At the GGA-PBEsol level, Pd₂ZnBi [Fm3̄m, no. 225] shows a softest optical mode frequency at q = 0 (negative if unstable) of 94.33 cm⁻¹.